compound & symmetry & system & functional & result \\
\hline
La2PdSi3 & Pmm2, #25 & +3% (001) biaxial strain & optB88-vdW & density of electronic states g(E) within roughly 0.2 eV on either side of the Fermi level 0.462 states/eV per atom \\
Hf4CN3 & Cmmm, #65 & - & r²SCAN+SOC & density of electronic states g(E) within roughly 0.2 eV on either side of the Fermi level 0.259 states/eV per atom \\
Y2CuAgSn & Amm2, #38 & at a pressure of 4 GPa & PBEsol & density of electronic states g(E) within roughly 0.2 eV on either side of the Fermi level 0.701 states/eV per atom \\
CrB-type YGe & - & biaxially strained by +1.6% in the (001) plane, cell otherwise fixed & PBEsol & density of electronic states g(E) within roughly 0.2 eV on either side of the Fermi level 0.494 states/eV per atom; average vF 4.618 10⁵ m/s; energy relative to the unstrained structure 7.193 meV atom⁻¹; mean in-plane stress σ∥ (positive = tensile) 3.161 GPa \\
MnFeNiGa & F-43m, #216 & at a pressure of 5 GPa & PBEsol & density of electronic states g(E) within roughly 0.2 eV on either side of the Fermi level 0.617 states/eV per atom; average vF 1.606 10⁵ m/s; spin polarization around the Fermi energy 82.10 %; maximum spin magnetic moment on a single atom 2.679 μ_B \\
NiCuGa & Amm2 & - & OFR2 & density of electronic states g(E) within roughly 0.2 eV on either side of the Fermi level 0.378 states/eV per atom \\
ZrAuSn2 & P4/mmm & on the lattice of ZrAuGe2 & LDA & density of electronic states g(E) within roughly 0.2 eV on either side of the Fermi level 0.469 states/eV per atom \\
TaCoGe & P4/nmm & - & r²SCAN-L & density of electronic states g(E) within roughly 0.2 eV on either side of the Fermi level 0.407 states/eV per atom \\
RuPt & P4/nmm, #129 & - & SCAN & density of electronic states g(E) within roughly 0.2 eV on either side of the Fermi level 0.760 states/eV per atom; average vF 5.953 10⁵ m/s \\
Zr2AgAuZn2 & P-6m2, #187 & at a pressure of 7.5 GPa & HISS & density of electronic states g(E) within roughly 0.2 eV on either side of the Fermi level 0.488 states/eV per atom \\
Fe4Ir & I4/m, #87 & uniaxial strain ε = +3% along [110] & GAM & density of electronic states g(E) within roughly 0.2 eV on either side of the Fermi level 0.574 states/eV per atom; spin polarization around the Fermi energy -45.43 %; maximum spin magnetic moment on a single atom 2.921 μ_B; energy relative to the unstrained structure 5.261 meV atom⁻¹; σ_uniaxial (tensile > 0) 4.667 GPa \\
Lu4PAsBiSb & P2/m, #10 & at the lattice parameters of Sc4PAsBiSb & r2SCAN & density of electronic states g(E) within roughly 0.2 eV on either side of the Fermi level 0.149 states/eV per atom \\